Computed values

- gaseous ScH⁻, doublet, anion of: scandium monohydride: ωB97X-D3(BJ) Sc Hirshfeld charge -0.68 e, H Hirshfeld charge -0.32 e, Sc Hirshfeld spin population 1.00, H Hirshfeld spin population 0.00
- F at the coincidence interface of Ir(111) with Ti(0001), one solute atom per 1.02 nm², matched at 16:13 surface cells, rotated by 13.9°, Ti strained by 2.7% and 2.7%: PBEsol (remark: the same calculation in r2SCAN missed its lab check; an idealized interface, with no sites tried inside the Ti; the interface's composition is only metastable; a lower structure may exist; a lower, rearranged form isn't counted; the conductor would break within itself first) change in Griffith work of interfacial separation per solute atom (Rice-Wang, negative if embrittling), solute on the titanium fracture surface -2.07 eV
- Ru (P63/mmc), slip by 1/3[1-100] on (0001), under 2% compressive biaxial strain in the plane: LDA on r2SCAN geometries (remark: not checked against measurements) unstable stacking energy, atoms relaxed only perpendicular to the fault plane 1058 mJ/m², γ-surface energy at the full slip vector, atoms relaxed only perpendicular to the slip plane 615 mJ/m²
- gas-phase reaction BCl(NMe2)2 → B(NMe2)2 + Cl: a collision-limit estimate on PBE0-D3(BJ) (remark: not checked against measurements) log₁₀ of the upper-bound high-pressure-limit rate coefficient in s⁻¹ at 200 °C -37.6, log₁₀ of the upper-bound high-pressure-limit rate coefficient in s⁻¹ at 300 °C -28.0, log₁₀ of the upper-bound high-pressure-limit rate coefficient in s⁻¹ at 400 °C -21.3